Task: estimate the rev-vdW-DF2 result for Ta2NbSe6H3 (space group Cm) (remark: doubtful).
Answer: conduction-band effective mass 0.59 mₑ

Task: estimate the r2SCAN+D4 result for AlGa3O4 (space group C2).
Answer: wavenumber of the lowest-lying optical phonon at the Brillouin zone centre (negative if imaginary) 99.09 cm-1, ε∞ (isotropic average) 4.255 and n∞ (orientational average) 2.063

Task: estimate the r2SCAN result for Lu2AuZn (space group Pm) (in the Y2AuZn lattice).
Answer: average distance from each atom to its closest neighbor 2.936 angstrom and average Lu-site bond length (7 nearest neighbors) 3.048 angstrom

Task: estimate the PBEsol result for Cu3Hg2In3Te8 (space group P-4).
Answer: wavenumber of the lowest-lying optical phonon at the Brillouin zone centre (negative if imaginary) 24.12 cm-1

Q: What does r2SCAN give for CaPdBi2O6 (space group R3)?
A: The static relative permittivity is 40.7.

Q: What does PBEsol give for ZrMoN (space group P4/nmm) (8 GPa)?
A: The density of states N(E) averaged over approximately EF ± 0.2 eV is 0.412 states/eV per atom.

Q: What does SevenNet-0 (machine-learned potential) give for CoPb2 (space group I4/mcm)?
A: The bulk modulus is 70 GPa.

Task: estimate the HSE06+D3(BJ) result for Sb6S2Se2Te5 (space group C2/m).
Answer: calculated lowest direct bandgap 0.661 eV

Q: What does r2SCAN give for SrPbS2O8 (space group P-3m1)?
A: The hole effective mass (harmonic mean over directions) is 1.458 mₑ.

Q: What does PBEsol give for MgZnSi2Sb4 (space group I-4)?
A: The hole effective mass (harmonic mean over directions) is 0.108 mₑ, the polycrystalline shear modulus in the Voigt-Reuss-Hill approximation is 24.27 GPa, the Young's modulus E in the Hill approximation is 62.88 GPa, the elastic constant C11 is 74.67 GPa, the elastic constant C12 is 39.01 GPa and the elastic constant C13 is 40.78 GPa.

Q: What does HSE06 give for LaAgMo2O8 (space group I-4)?
A: The cell length a is 5.391 angstrom, the c lattice constant is 11.70 angstrom, the density is 5.537 g/cm³, the average distance from each atom to its closest neighbor is 1.891 angstrom and the mean interatomic distance between molybdenum and its 4 nearest neighbouring atoms is 1.762 angstrom.

Q: What does PBEsol give for Mg3Ga2O6 (space group R3m) (-2.4% isotropic strain within the (0001) plane)?
A: The static relative permittivity is 10.4.